DFT results

Within r2SCAN-D4//ωB97X-D3(BJ), the gas-phase dissociation GaH(NMe2) → Ga(NMe2) + H (remark: not checked against measurements) is found to have a bond dissociation energy (BDE) at 0 K of 1.45 eV.

Within B2GP-PLYP-D3(BJ)//ωB97X-D3(BJ), the gas-phase dissociation TaCl4(NEt2) → TaCl3(NEt2) + Cl (remark: not checked against measurements) is found to have a bond dissociation energy (BDE) at 0 K of 3.90 eV.